First-principles data

bilayer of a-HfO2 on top of a-InGaZnO4, In atom (bonded to 5 O at 2.03 to 2.29 Å; 2.7 Å from the defect's centre; 1.3 Å into the amorphous InGaZnO4 from the interface) at an O vacancy (charge +2; 2.4 Å into the amorphous InGaZnO4 from the interface) in a stack
functional: HSE06
remark: one small model of the interface; includes a wider rearrangement of the stack; atoms move off their sites
q_In (IAO, ground state): 1.17 e